DFT results

ordered CuS₀.₅Te₀.₅ (I4̄2d) by DFT-PBEsol -> density of states N(E) averaged over approximately E_F ± 0.2 eV 0.662 states/eV per atom, G_H 8.83 GPa, Hill-averaged Young's modulus 25.55 GPa, C11 84.83 GPa, C12 77.46 GPa, C13 78.40 GPa
Mo₂Ge₃ (molybdenum germanide) (C2/m) by DFT-PBEsol -> density of states N(E) averaged over approximately E_F ± 0.2 eV 0.500 states/eV per atom